Simulation summary

Cu3NbSe3Te (R3m) by PBEsol → extinction coefficient k at 193 nm 1.354
cubic CoFeTaTi (F-43m, #216) by LDA → elastic stiffness constant C12 204.4 GPa, elastic stiffness constant C44 63.33 GPa, largest local spin magnetic moment μ_spin 0.722 μ_B, magnetocrystalline anisotropy energy E_MCA (positive favors an easy axis) 0.000 meV/atom, Ku 0.000 MJ/m³, orbital part of the moment on the most strongly magnetic element 0.045 μ_B